Calculated properties

n = 2 Ruddlesden–Popper Sr$_{3}$Ti$_{2}$O$_{7}$, In$_{Sr}$ (12-fold site), substituted fraction x = 1/6 | DD-r2SCANH (remark: doubtful) | net spin moment of the cell 0.500 μB | largest spin moment on one atom 0.247 μB